DFT-r2SCAN run on Ba2PdZn4Ge3 (P-4m2) finished: plasma energy ħω_p = 3.49 eV, √⟨v_F²⟩ = 6.33 ×10⁵ m/s, ρ·λ = 27.7 ×10⁻¹⁶ Ω m², minimum plasma frequency = 1.65 eV, largest principal plasma frequency = 4.11 eV, ρλ product along the best axis = 20.6 ×10⁻¹⁶ Ω m²
DFT-r2SCAN run on Sr6Mg5In (Cmmm) finished: plasma energy ħω_p = 3.29 eV, √⟨v_F²⟩ = 4.31 ×10⁵ m/s, ρ·λ = 21.5 ×10⁻¹⁶ Ω m², minimum plasma frequency = 3.23 eV, largest principal plasma frequency = 3.37 eV, ρλ product along the best axis = 21.2 ×10⁻¹⁶ Ω m²
DFT-r2SCAN run on SrFe₄Si₆ (I-42m) finished: plasma energy ħω_p = 0.26 eV, √⟨v_F²⟩ = 1.06 ×10⁵ m/s, ρ·λ = 824 ×10⁻¹⁶ Ω m², minimum plasma frequency = 0.25 eV, largest principal plasma frequency = 0.28 eV, ρλ product along the best axis = 712 ×10⁻¹⁶ Ω m²
DFT-r2SCAN run on BaZnGaAl2 (I4mm) finished: plasma energy ħω_p = 4.55 eV, √⟨v_F²⟩ = 6.62 ×10⁵ m/s, ρ·λ = 17.5 ×10⁻¹⁶ Ω m², minimum plasma frequency = 3.00 eV, largest principal plasma frequency = 5.15 eV, ρλ product along the best axis = 14.4 ×10⁻¹⁶ Ω m²
r2SCAN+U run on Bi2NiSbO8 (Cmmm) finished: plasma energy ħω_p = 2.35 eV, √⟨v_F²⟩ = 4.61 ×10⁵ m/s, ρ·λ = 42.8 ×10⁻¹⁶ Ω m², minimum plasma frequency = 1.38 eV, largest principal plasma frequency = 3.24 eV, ρλ product along the best axis = 22.0 ×10⁻¹⁶ Ω m²
DFT-r2SCAN run on ScZr₄In₅ (P4/mmm) finished: plasma energy ħω_p = 4.45 eV, √⟨v_F²⟩ = 5.40 ×10⁵ m/s, ρ·λ = 14.2 ×10⁻¹⁶ Ω m², minimum plasma frequency = 3.01 eV, largest principal plasma frequency = 5.02 eV, ρλ product along the best axis = 11.3 ×10⁻¹⁶ Ω m²
r2SCAN+rVV10 run on NaCuCrTe3 (P21/m) finished: plasma energy ħω_p = 2.35 eV, √⟨v_F²⟩ = 4.27 ×10⁵ m/s, ρ·λ = 41.1 ×10⁻¹⁶ Ω m², minimum plasma frequency = 0.62 eV, largest principal plasma frequency = 3.37 eV, ρλ product along the best axis = 20.6 ×10⁻¹⁶ Ω m²
DFT-r2SCAN run on La₂PdGa₈ (P4/mmm) finished: plasma energy ħω_p = 4.58 eV, √⟨v_F²⟩ = 6.44 ×10⁵ m/s, ρ·λ = 16.4 ×10⁻¹⁶ Ω m², minimum plasma frequency = 3.16 eV, largest principal plasma frequency = 5.15 eV, ρλ product along the best axis = 13.2 ×10⁻¹⁶ Ω m²